r2SCAN+rVV10 run on TiRuNiAl (No. 216), constrained to the TiFeNiAl lattice finished: mean density of states in a window of roughly ±0.2 eV centred on EF = 0.618 states/eV per atom, average vF = 3.559 10⁵ m/s, degree of spin polarisation around EF = 1.64 %, largest local magnetic moment (spin contribution) = 0.268 μ_B
OFR2 run on ordered Cd0.2Zn0.8O (No. 139) finished: mean density of states in a window of roughly ±0.2 eV centred on EF = 0.016 states/eV per atom
HSE run on cubic perovskite BaMoO3, biaxial ε∥ = +3.6%, (001) plane finished: mean density of states in a window of roughly ±0.2 eV centred on EF = 0.347 states/eV per atom, strain energy = 23.09 meV/atom, average in-plane stress (tensile positive) = 9.317 GPa
r²SCAN run on Ba2Ir2CoRhB4 (C222) finished: mean density of states in a window of roughly ±0.2 eV centred on EF = 0.245 states/eV per atom
r2SCAN+SOC run on Hf2ZrVN4 (P3m1), on the lattice of Hf2ZrTaN4 finished: mean density of states in a window of roughly ±0.2 eV centred on EF = 0.480 states/eV per atom
GGA-PBEsol run on TiTaPtAl5 (P4/mmm) finished: mean density of states in a window of roughly ±0.2 eV centred on EF = 0.740 states/eV per atom, Voigt–Reuss–Hill shear modulus = 69.78 GPa, VRH-averaged elastic modulus E = 179.9 GPa, C11 = 215.1 GPa, C12 = 133.0 GPa, C13 = 92.88 GPa
r²SCAN run on HgScAu2Si2 (No. 187) finished: mean density of states in a window of roughly ±0.2 eV centred on EF = 0.299 states/eV per atom
AM05 run on L12 Ni3In, ε_[001] = +2.4%, uniaxial finished: mean density of states in a window of roughly ±0.2 eV centred on EF = 1.094 states/eV per atom, average vF = 2.217 10⁵ m/s, degree of spin polarisation around EF = -46.71 %, largest local magnetic moment (spin contribution) = 0.252 μ_B
HSE12s+SOC run on Ta2Nb2CN (P3m1), +2% biaxial strain in the (11-20) plane, other dimensions held finished: mean density of states in a window of roughly ±0.2 eV centred on EF = 0.338 states/eV per atom, strain energy = 21.46 meV/atom, average in-plane stress (tensile positive) = 12.07 GPa
HSE run on Zr4CN3 (No. 139) finished: mean density of states in a window of roughly ±0.2 eV centred on EF = 0.232 states/eV per atom
AM05 run on C49 HfSi2 finished: mean density of states in a window of roughly ±0.2 eV centred on EF = 0.228 states/eV per atom
HSE run on TaWGe2Si2 (Cmmm) finished: mean density of states in a window of roughly ±0.2 eV centred on EF = 0.194 states/eV per atom
r²SCAN run on BaSrCuAg (No. 216), constrained to the BaSrPdAg lattice finished: mean density of states in a window of roughly ±0.2 eV centred on EF = 0.735 states/eV per atom, average vF = 4.944 10⁵ m/s, isotropically averaged Drude plasma energy = 4.371 eV, orientationally averaged ρλ figure of merit = 13.99 10⁻¹⁶ Ω m²
HSE run on ZrAl2Si (I4/mmm) finished: mean density of states in a window of roughly ±0.2 eV centred on EF = 0.304 states/eV per atom, average vF = 7.028 10⁵ m/s
vdW-DF-C09 run on HfTiSe2Te2 (Pm), +1% biaxial strain in the (100) plane finished: mean density of states in a window of roughly ±0.2 eV centred on EF = 0.315 states/eV per atom, strain energy = 1.467 meV/atom, average in-plane stress (tensile positive) = 1.075 GPa
HISS run on ZrVSn (No. 129) finished: mean density of states in a window of roughly ±0.2 eV centred on EF = 0.362 states/eV per atom